{"formula": "amorphous In-Ga-Zn oxide (In:Ga:Zn = 2:3:1)", "case": "O atom (neighbours Zn at 1.95 Å (which has 5 O), In at 2.10 Å (6 O), In at 2.22 Å (5 O), In at 2.35 Å (6 O); 2.48 Å from the defect) at interstitial H (charge -1; as H on metal; nearest metals In at 1.9 Å, In at 2.0 Å, Ga at 3.0 Å, Ga at 3.2 Å and In at 3.4 Å)", "xc": "DFT (r2SCAN)", "remark": "not checked against measurements; a learned potential made the glass; the structure isn't a minimum in HSE06; usually not the lowest form at this charge; without the cell's charged background, about 0.2 eV higher per unit of positive charge; with the core hole its sign may differ", "ΔEB(O 1s, initial state) with respect to the pristine-film O average [eV]": -0.13, "change in the atom's initial-state O 1s binding energy on introducing the defect [eV]": -0.62}